{"compound": "Ag3FeSc3RhO9", "space_group": "No. 156", "method": "r2SCAN+U", "calculated bandgap [eV]": 0.98}
{"compound": "Cs6Tl2Pb3Sn4", "space_group": "No. 1", "method": "r2SCAN meta-GGA", "crystallographic density Dx [g cm⁻³]": 4.99, "decomposition energy ΔEd (compound minus competing phases) [meV per atom]": 16, "cohesive energy (E_coh) [eV/atom]": 2.31}
{"compound": "Eu2Lu4Zn3Al3", "space_group": "No. 139", "method": "DFT (PBE)", "net spin moment [Bohr magnetons per atom]": 0.00}
{"compound": "elpasolite K2NaFeF6", "method": "r2SCAN+U", "heat of formation [eV/atom]": -2.97}
{"compound": "Y2ZrO5", "space_group": "No. 11", "method": "PBEsol, harmonic", "lowest zone-centre optic phonon wavenumber calculated with PBEsol (negative when imaginary) [cm⁻¹]": 98, "highest zone-centre vibrational frequency in PBEsol neglecting LO–TO splitting [cm⁻¹]": 673, "lowest phonon frequency at cell-doubling q-points (PBEsol, negative if imaginary) [cm⁻¹]": 58, "most negative phonon frequency (PBEsol, 0 if no imaginary modes) [cm⁻¹]": 0, "ω_max (PBEsol phonons) [cm⁻¹]": 766, "⟨ωph⟩ from PBEsol [cm⁻¹]": 332}
{"compound": "FeSc3O6", "space_group": "No. 155", "method": "r2SCAN+U", "heat of formation [eV/atom]": -3.33}
{"compound": "AgTaSe3", "space_group": "No. 63", "method": "r2SCAN+D4", "average volume per atom [Å^3/atom]": 21.1}
{"compound": "Rb2HgPtCl6", "space_group": "No. 139", "method": "r2SCAN meta-GGA", "net spin moment [Bohr magnetons per atom]": 0.00}
{"compound": "Ba3Fe2TeO9", "space_group": "No. 164", "method": "r2SCAN+U", "heat of formation [eV/atom]": -2.33}
{"compound": "CsZr2XeS4", "space_group": "No. 10", "method": "r2SCAN meta-GGA", "heat of formation [eV/atom]": -1.57}
{"compound": "AgAuCd2", "space_group": "Fm-3m", "method": "r2SCAN meta-GGA", "bulk modulus B [GPa]": 99}
{"compound": "Rb3Cu2Ge2Cl13", "space_group": "No. 8", "method": "HSE06 hybrid DFT", "calculated minimum direct band gap [eV]": 0.87}
{"compound": "strontium peroxide", "space_group": "No. 139", "method": "G0W0 with the Bethe-Salpeter equation (from r2SCAN)", "calculated optical gap E_opt from G_0W_0 plus the Bethe-Salpeter equation [eV]": 4.80, "energy of the lowest-lying direct excitonic state at the G₀W₀+BSE level [eV]": 4.80, "first singlet exciton binding energy using G0W0 levels [eV]": 1.12}
{"compound": "NaBa2OsO6", "space_group": "No. 225", "method": "r2SCAN meta-GGA", "crystallographic density Dx [g cm⁻³]": 6.84, "cohesive energy (E_coh) [eV/atom]": 5.24, "density of states at the Fermi level [per eV per atom]": 0.384}
{"compound": "Rb3Fe2O6", "space_group": "No. 1", "method": "r2SCAN+U", "heat of formation [eV/atom]": -1.45}
{"compound": "Rb4MnSe3", "space_group": "No. 9", "method": "DFT (PBE)", "calculated minimum direct band gap [eV]": 1.06}